rVV10 gives Cr1 Fe5 Zn2 [I4/mmm, No. 139] (remark: doubtful) an E$_{f}$ of 0.05 eV atom⁻¹.
PBEsol gives Ag1 Cu2 [I4/mmm, No. 139] an E$_{f}$ of 0.07 eV atom⁻¹.
PBEsol predicts that Zn8SSe2Te5 [Pmm2] has an E$_{f}$ of -0.49 eV atom⁻¹.
r2SCAN gives Bi1 S2 Y2 [I4/mmm, No. 139] an E$_{f}$ of -1.54 eV atom⁻¹.
PET-OMAD-S+D3(BJ) (machine-learned potential) predicts that Be2 Cd3 Se4 Te1 [R3m, No. 160] has an E$_{f}$ of -0.39 eV atom⁻¹.
r2SCAN gives La1 O4 Sr1 V1 [Cmmm, No. 65] an E$_{f}$ of -3.21 eV atom⁻¹.
WC predicts that SnC2N4 [Pn-3m] has an E$_{f}$ of 0.46 eV atom⁻¹.
WC gives S2 Sc5 Se3 Si1 Y1 [Cm, No. 8] (remark: doubtful: it includes the strain energy of another functional's geometry) an E$_{f}$ of -1.70 eV atom⁻¹.
rSCAN gives Ga2 Hg1 S2 Se2 [P1, No. 1] (remark: doubtful: it includes the strain energy of another functional's geometry) an E$_{f}$ of -0.66 eV atom⁻¹.
rVV10 predicts that C$_{6}$N$_{4}$ (TCNE) [P2$_{1}$/c, No. 14] has an E$_{f}$ of 0.49 eV atom⁻¹.
r2SCAN predicts that BaLaAlO4 [I4mm] has an E$_{f}$ of -3.40 eV atom⁻¹.
r2SCAN gives Al1 B1 N2 [P3m1, No. 156] an E$_{f}$ of -1.07 eV atom⁻¹.
r2SCAN predicts that cubic LaNiO$_{3}$ has an E$_{f}$ of -2.44 eV atom⁻¹.
r2SCAN predicts that La1 Lu1 Si2 [Amm2, No. 38] has an E$_{f}$ of -0.75 eV atom⁻¹.
BEEF-vdW predicts that C6 Si2 Ti1 V3 [P3m1, No. 156] has an E$_{f}$ of 0.01 eV atom⁻¹.
HSE06 predicts that C3 Cr2 Ti2 [R$\bar{3}$m, No. 166] (remark: doubtful: a missing or small moment may come from starting with too little spin, or none) has an E$_{f}$ of 0.08 eV atom⁻¹.
PET-MAD-S 1.6 (machine-learned potential) predicts that HfMoS2Te2 [P-6m2] (remark: doubtful: it includes the strain energy of another functional's geometry) has an E$_{f}$ of -0.68 eV atom⁻¹.
PET-OMat-S (machine-learned potential) gives NbW2Mo4 [I4mm] an E$_{f}$ of -0.04 eV atom⁻¹.
HSE06 predicts that Cl5 Nb1 Rb2 Se1 [I4mm, No. 107] has an E$_{f}$ of -1.63 eV atom⁻¹.
r2SCAN gives CrRu2Pt6 [C2/m] (remark: not the ground state; doubtful) an E$_{f}$ of -0.04 eV atom⁻¹.
SevenNet-0 (machine-learned potential) gives Pb3 S2 Te1 [P6$_{3}$mc, No. 186] an E$_{f}$ of -0.42 eV atom⁻¹.
LDA gives Ag1 Co2 Mg6 [P$\bar{3}$m1, No. 164] (remark: doubtful: it includes the strain energy of another functional's geometry) an E$_{f}$ of 0.14 eV atom⁻¹.
RPA@PBEsol gives Cr3 Ge1 [P6$_{3}$/mmc, No. 194] (remark: doubtful: it includes the strain energy of another functional's geometry) an E$_{f}$ of 0.02 eV atom⁻¹.
PBEsol gives Bi2 Rb2 Sc2 Te1 [I4/mmm, No. 139] an E$_{f}$ of -0.63 eV atom⁻¹.